Formula & Case & Functional & Remark & Oxygen–silicon bond length [Å] & Bond length between surface O and adsorbate Mo [Å] \\
\hline
SiO2(101) (α-cristobalite, single SiOH: 4.9 nm⁻²) & surface O atom (bonded to Si, and to Mo of the adsorbate; 0.4 Å below the adsorbate-free surface's top heavy atom) beside the adsorbed product of the step O-MoCl4* + AlHMe2 → O-MoHCl3* + AlMe2Cl (earlier: MoCl5 binds at O-H and loses Cl as HCl), θ = 0.61 nm⁻² & r²SCAN+rVV10 & the product may have lower forms & 1.67 & 1.79 \\